Formula & Space group & Case & Theory & Remark & Result \\
\hline
Cs$_2$Ni$_2$C$_6$O$_{15}$ & No. 167 & - & r2SCAN+U & - & energy of formation -1.57 eV per atom \\
BiAs$_3$O$_9$ & No. 9 & - & derived from HSE06, and from the study of self-trapping (r2SCAN, with the carrier's self-interaction removed), with any spin-orbit correction & - & calculated band gap, with any spin-orbit shift, less the depth of the self-trapped hole's level 2.87 eV \\
VCu & No. 129 & (100)-oriented surface & r²SCAN & - & work function 3.74 eV \\
MgRuSi & No. 62 & - & r²SCAN & - & volume 15.3 Å³ per atom \\
3R-CuRhO$_2$ & - & - & r²SCAN & - & density 7.04 g/cm³; energy above competing phases -36 meV/atom; cohesive energy 4.56 eV/atom \\
YbRh$_2$Ge$_2$ & No. 129 & - & GGA-PBEsol & - & bulk modulus 141 GPa \\
Ti$_4$SiSb$_2$ & No. 140 & - & r²SCAN & the magnetic order is undecided & largest atomic moment 0.30 μB; magnetisation 0.00 T; size of the spin polarisation at Fermi level 0.00 %; lead of parallel spins over the best other order -3 meV per magnetic atom \\
Ag$_6$GeO$_4$(SO$_4$) & No. 141 & (101)-oriented surface & r²SCAN & - & surface energy 0.49 J/m² \\
Bi$_3$RhNb$_{11}$WO$_{36}$ & No. 1 & - & r²SCAN & the magnetic order is undecided & largest atomic moment 2.14 μB; magnetisation 0.05 T; lead of parallel spins over the best other order 0.0 meV per magnetic atom \\
NiPd$_2$AlSi$_2$ & No. 62 & - & r²SCAN & - & shear modulus 64 GPa; Young's modulus 170 GPa \\
Li3Mg2Al7Sb4Te8 & P1 & - & r2SCAN+rVV10 & - & volume 30.1 Å³ per atom \\
CaSnAs$_2$ & No. 166 & (10$\bar{1}$1)-oriented surface & r2SCAN+rVV10 & - & work function 3.53 eV \\
Sr$_2$Th$_2$FeIr$_5$ & No. 12 & - & r²SCAN & - & shear modulus 29 GPa; Young's modulus 81 GPa \\
AlSi$_{12}$C$_{12}$NH & No. 156 & - & r2SCAN+rVV10 & - & energy of formation -0.40 eV per atom \\
ZnGa5HfN7 & Cm & (100) surface & r²SCAN & may be polar & surface energy 1.76 J/m² \\
Rb3AlO3 & P-1 & (001) surface & r²SCAN & - & surface energy 0.38 J/m² \\
Pd$_5$RhTe$_4$ & No. 1 & - & r²SCAN & - & density 8.96 g/cm³; energy above competing phases 18 meV/atom; cohesive energy 3.87 eV/atom; states at Fermi level 0.42 per eV per atom \\
ScNi$_4$Si & No. 194 & (11$\bar{2}$2)-oriented surface, NSP calculation & r²SCAN & - & surface energy 1.92 J/m² \\
Cu3S2 & R32 & - & r²SCAN & - & volume 15.1 Å³ per atom \\
Cu$_2$BeSiTe$_4$ & No. 82 & - & HSE & - & calculated band gap 1.36 eV \\
PdRuF$_6$ & No. 148 & - & HSE & - & calculated least direct gap 2.36 eV \\
LaY3Hf2Ta2N10 & Pm & - & r²SCAN & - & density 8.83 g/cm³; cohesive energy 6.88 eV/atom \\
Zn$_{30}$SiTe$_{29}$ & No. 1 & - & r²SCAN & the magnetic order is undecided & largest atomic moment 0.19 μB; size of the spin polarisation at Fermi level 23 % \\
Ge$_{11}$Se$_{20}$F$_4$ & No. 81 & - & G0W0 from r2SCAN & - & calculated excess of the least direct gap over the band gap by G0W0, before the exciton 0.00 eV \\
Mn2TiGe & Fm-3m & - & r²SCAN & - & shear modulus 53 GPa; Young's modulus 134 GPa \\
CaBe$_2$Te$_2$ & No. 166 & - & r2SCAN+rVV10 & - & net moment 0.00 μB per atom \\
Ta$_3$Mo$_3$N$_4$ & No. 99 & - & r²SCAN & - & shear modulus 180 GPa; Young's modulus 457 GPa \\
Li$_6$MgTe$_4$ & No. 115 & (103)-oriented surface & r²SCAN & may be polar & surface energy 0.40 J/m² \\
orthorhombic Sn2Pd2SmPr3O14 & Pmm2 & neutral oxygen monovacancy & r²SCAN & 4f moments left out & change of the net moment by a vacancy 0.00 μB \\
Zn$_{16}$OsSi$_{15}$N$_{32}$ & No. 1 & - & r2SCANh & - & calculated band gap 2.13 eV \\
ordered SrMg$_{0.5}$Hg$_{0.5}$PF & No. 115 & - & G0W0 with spin-orbit coupling & - & calculated band gap 2.14 eV \\
Cr$_2$Te$_4$O$_{11}$ & No. 4 & (101)-oriented surface & r²SCAN & - & ionization potential 5.10 eV \\